DFT results

Ag2Br6ILi in P1 by r2SCAN+rVV10 → average QTAIM atomic volume of Li 3.9 Å3, average QTAIM atomic volume of Ag 21.6 Å3, average QTAIM atomic volume of I 30.6 Å3, average QTAIM atomic volume of Br 34.6 Å3
La4S3 in R-3m by r2SCAN+rVV10 → log-log slope of magnetic moment versus volume 1.44, B 57.5 GPa
Co4Cu3MgO12 in Im-3 by r2SCAN+U → Fermi-level density of states 0.35 per eV per atom
HfS in P6_3/mmc by DFT (r2SCAN) → absorption cross section per particle volume (C_abs/V) for a small sphere immersed in water, 400 to 700 nm 16 μm²/μm³, absorption cross section per particle volume (C_abs/V) for a small sphere immersed in water, 700 to 1350 nm 5.6 μm²/μm³
YMg2Pd2 in I4/mmm by DFT (r2SCAN) → width of the hyperbolic frequency range 0.00 eV, average interband dielectric loss factor ε″ over the 800–2500 nm band 40
TbCmV2O8 in I-4m2 by DFT (r2SCAN) → net moment of the non-4f electrons 7 μB per formula unit, magnetization μ₀M without 4f moments 0.49 T
KCoRhCl6 in C2 by r2SCAN+U+rVV10 → EFG tensor eigenvalue Vzz for K -1.62 ×10²¹ V/m², EFG asymmetry (K) 0.01, magnitude of CQ(K) 2.36 MHz, highest K NQR frequency 1.18 MHz, EFG tensor eigenvalue Vzz for Co 8.44 ×10²¹ V/m², EFG asymmetry (Co) 0.04
B4O14Sr5Te in P4/mnc by DFT (r2SCAN) → elastic constant C11 122 GPa, elastic constant C12 64.4 GPa, elastic constant C13 55.6 GPa, elastic constant C33 184 GPa, elastic constant C44 37.3 GPa, elastic constant C66 60.2 GPa